Relaxed structures from a DFT study of a free-standing (111) film of 6 cation layers cut from polar orthorhombic (Pca21) HfO2; polar axis c, 1×2 cell, with 2 × (OH⁻ added on the positive face and H⁺ added on the negative face), doped with 2 La for Hf and 1 O vacancy per 90 Å² cell

They can include metastable forms, forms that only their symmetry keeps from distorting, and reference structures, such as a clean host or a free molecule. Many lattices were held, and may come from another functional. Learned potentials proposed many of the starting structures, and made any amorphous part.

A film (4 H, 46 Hf, 2 La and 97 O atoms), relaxed in r2SCAN+rVV10:
149
Lattice="7.1084 0 0 7.0753 12.638 0 0 0 33" pbc="T T F"
H 9.661 11.737 7.005
H 12.239 12.469 7.395
O 5.776 0.566 7.661
O 11.777 10.883 7.749
O 9.156 11.776 7.827
O 4.587 6.249 8.302
O 3.72 2.828 8.441
O 8.703 5.641 8.408
O 7.057 8.519 8.408
La 6.832 10.999 8.602
O 6.901 2.82 8.743
La 1.783 1.465 8.981
O 10.333 8.667 9.021
Hf 3.501 4.807 9.142
Hf 5.292 7.858 9.247
Hf 5.259 1.703 9.265
Hf 8.659 7.558 9.309
Hf 10.589 10.77 9.302
Hf 7.311 4.594 9.574
O 3.76 0.2 9.816
O 6.866 6.546 10.021
O 12.441 9.868 10.084
O 9.047 3.675 10.167
O 5.212 4.374 10.212
O 8.656 10.773 10.175
O 6.634 0.367 10.255
O 9.937 6.305 10.527
O 8.162 8.311 11.2
O 1.737 1.338 11.297
O 4.611 2.075 11.267
O 5.105 7.653 11.304
O 10.747 10.894 11.576
O 7.278 4.589 11.672
Hf 3.533 0.39 11.96
Hf 7.011 6.773 12.117
Hf 8.871 10.026 12.082
Hf 7.188 0.229 12.219
Hf 5.385 3.685 12.204
Hf 12.309 9.63 12.182
Hf 8.879 3.25 12.254
O 6.879 10.794 12.282
O 3.4 4.449 12.431
Hf 10.687 6.547 12.387
O 6.976 2.264 12.808
O 10.465 8.598 12.835
O 5.461 5.713 13.046
O 9.002 12.027 12.976
O 5.209 0.137 13.066
O 8.701 6.495 13.176
O 2.913 1.955 13.417
O 6.388 8.326 13.39
O 8.215 3.997 14.179
O 8.679 9.717 14.214
O 11.714 10.348 14.151
O 5.19 3.38 14.264
O 7.256 0.288 14.526
O 10.779 6.599 14.586
Hf 7.046 2.422 14.96
Hf 10.551 8.781 14.96
Hf 12.47 11.997 15.042
Hf 8.92 5.664 15.099
Hf 8.778 11.643 15.133
Hf 5.243 5.312 15.202
O 3.407 0.108 15.292
Hf 3.606 2.216 15.284
O 6.926 6.445 15.306
Hf 7.136 8.56 15.272
O 3.39 4.264 15.801
O 6.916 10.601 15.769
O 5.472 1.393 15.942
O 8.991 7.726 15.947
O 1.615 2.143 16.077
O 5.136 8.48 16.066
O 6.432 3.979 16.342
O 9.933 10.302 16.327
O 4.633 6.012 17.123
O 8.169 12.335 17.096
O 8.709 5.398 17.179
O 12.244 11.711 17.154
O 3.677 2.268 17.51
O 7.207 8.602 17.493
Hf 3.456 4.434 17.926
Hf 6.994 10.764 17.898
Hf 1.808 1.355 18.02
Hf 5.346 7.692 18.015
Hf 5.246 0.988 18.088
Hf 8.779 7.321 18.095
O 6.932 2.114 18.245
Hf 7.137 4.223 18.218
O 10.468 8.439 18.24
Hf 10.671 10.547 18.196
O 6.917 6.274 18.72
O 10.457 12.587 18.719
O 8.992 3.406 18.891
O 12.53 9.732 18.882
O 5.147 4.14 19.012
O 8.68 10.462 19.002
O 9.964 5.993 19.267
O 13.508 12.306 19.258
O 4.65 1.667 20.046
O 8.18 7.995 20.043
O 1.619 1.094 20.128
O 5.154 7.418 20.123
O 7.203 4.278 20.441
O 10.74 10.598 20.431
Hf 3.455 0.122 20.829
Hf 6.99 6.445 20.831
Hf 5.352 3.332 20.961
Hf 8.89 9.658 20.954
Hf 8.764 3.018 21.088
Hf 3.576 6.249 21.13
Hf 12.3 9.341 21.08
Hf 7.112 12.565 21.127
O 3.364 4.116 21.176
O 6.901 10.437 21.176
O 6.911 1.94 21.675
O 10.447 8.262 21.671
O 5.416 5.414 21.806
O 8.954 11.732 21.805
O 8.697 6.09 21.911
O 12.236 12.405 21.91
O 2.902 1.666 22.226
O 6.435 7.987 22.224
O 5.152 3.128 23.044
O 8.13 3.691 23.004
O 8.689 9.447 23.04
O 11.665 10.012 23
O 3.65 6.318 23.374
O 7.188 12.636 23.374
Hf 8.856 5.441 23.829
Hf 12.394 11.758 23.829
Hf 6.989 2.086 23.875
Hf 5.133 4.955 23.885
Hf 10.526 8.407 23.871
Hf 8.671 11.273 23.884
Hf 3.421 1.959 24.122
Hf 6.957 8.28 24.119
O 6.846 6.02 24.183
O 10.384 12.338 24.183
O 5.28 1.097 24.644
O 3.28 4.106 24.594
O 8.817 7.418 24.642
O 6.818 10.423 24.592
O 1.576 1.765 24.873
O 5.113 8.087 24.871
O 6.236 3.62 25.229
O 9.773 9.939 25.227
H 6.735 3.911 25.995
H 10.273 10.229 25.993
